DFT results

formula, symmetry, functional, bulk modulus B [GPa]
Li4Zn3CdP4, P-43m, PET-OMAD-S+D3(BJ) (machine-learned potential), 75